| formula | symmetry | method | result | expt. |
|---|---|---|---|---|
| MgIn2Te4 (magnesium indium telluride) | I-42m | r2SCAN+rVV10 | volumetric mass density 5.17 g cm⁻³; E_hull (compound itself excluded from the hull) -7 meV atom⁻¹; cohesive energy of the solid 3.05 eV/atom | density = 5.39 g/cm³ (β-Cu2HgI4 type) |
| In3ICl2 | P21/m | r2SCAN+rVV10 | volumetric mass density 4.91 g cm⁻³; E_hull (compound itself excluded from the hull) 9 meV atom⁻¹; cohesive energy of the solid 2.84 eV/atom | - |
| strontium palladium phosphide (SrPd2P2) | I4/mmm | r2SCAN | volumetric mass density 6.82 g cm⁻³; E_hull (compound itself excluded from the hull) 6 meV atom⁻¹; cohesive energy of the solid 4.26 eV/atom; density of states at the Fermi energy 0.36 per eV per atom | - |
| CaHf(BO3)2 | R-3 | PBEsol | volumetric mass density 5.00 g cm⁻³ | - |
| ordered Hf0.5Zr0.5Tc2 | F-43m | PBEsol | volumetric mass density 11.08 g cm⁻³; density of states at the Fermi energy 1.20 per eV per atom | - |
| K4P3 | Cmcm | r2SCAN+rVV10 | volumetric mass density 2.02 g cm⁻³; E_hull (compound itself excluded from the hull) 6 meV atom⁻¹; cohesive energy of the solid 2.57 eV/atom; density of states at the Fermi energy 0.29 per eV per atom | - |
| BaPdBi intermetallic | Pnma | r2SCAN+rVV10 | volumetric mass density 8.89 g cm⁻³; E_hull (compound itself excluded from the hull) 28 meV atom⁻¹; cohesive energy of the solid 3.89 eV/atom; density of states at the Fermi energy 0.78 per eV per atom | - |
| SnSbBr | P3m1 | r2SCAN+rVV10 | volumetric mass density 4.80 g cm⁻³; E_hull (compound itself excluded from the hull) 144 meV atom⁻¹; cohesive energy of the solid 2.86 eV/atom | - |
| HgPO2F2 | P-1 | vdW-DF3-opt2 | volumetric mass density 5.13 g cm⁻³; E_hull (compound itself excluded from the hull) -6 meV atom⁻¹ | - |
| ordered Rb0.5K0.5Sn2 | Imm2 | r2SCAN | volumetric mass density 4.87 g cm⁻³; E_hull (compound itself excluded from the hull) 50 meV atom⁻¹; cohesive energy of the solid 2.66 eV/atom; density of states at the Fermi energy 0.42 per eV per atom | - |
| KZn(SO4)Cl | P4/n | r2SCAN | volumetric mass density 2.91 g cm⁻³; E_hull (compound itself excluded from the hull) 13 meV atom⁻¹; cohesive energy of the solid 3.99 eV/atom | - |
| BaSc2Si3O10 | P21/m | r2SCAN | volumetric mass density 3.93 g cm⁻³; E_hull (compound itself excluded from the hull) -7 meV atom⁻¹; cohesive energy of the solid 6.67 eV/atom | - |
| CaPd2Bi2 | P4/nmm | r2SCAN | volumetric mass density 8.96 g cm⁻³; E_hull (compound itself excluded from the hull) 76 meV atom⁻¹; cohesive energy of the solid 3.51 eV/atom; density of states at the Fermi energy 0.412 per eV per atom | - |
| InI | Cmcm | r2SCAN | volumetric mass density 5.31 g cm⁻³; E_hull (compound itself excluded from the hull) -57 meV atom⁻¹; cohesive energy of the solid 2.37 eV/atom | density = 5.32 g/cm³ (orthorhombic, 298 K), cohesive energy = 2.35 eV per atom |
| NbHTe2 | R3m | r2SCAN+rVV10 | volumetric mass density 7.04 g cm⁻³; E_hull (compound itself excluded from the hull) -145 meV atom⁻¹; cohesive energy of the solid 4.09 eV/atom | - |
| La4Ac | R-3m | r2SCAN+rVV10 | volumetric mass density 6.92 g cm⁻³; cohesive energy of the solid 4.13 eV/atom | - |